Computed values

initially clean TiN(100) with 5.6 H atoms added per nm², recoil ejection of NH2 from the surface, single 4.055 eV recoil event, entire NH₂ fragment knocked perpendicularly away from the surface, initially held by 2 N–Ti bonds with its N atom 0.71 Å lower than the highest atom, lateral cell area 0.71 nm², 0 K / r²SCAN molecular dynamics / normal kinetic energy of NH₂ at 8 fs: 3.15 eV / normal kinetic energy of NH₂ at 16.95 fs: 1.87 eV / normal kinetic energy of NH₂ at 30.45 fs: 0.82 eV / normal kinetic energy of NH₂ at 48.45 fs: 0.46 eV / normal kinetic energy of NH₂ at 70.95 fs: 0.31 eV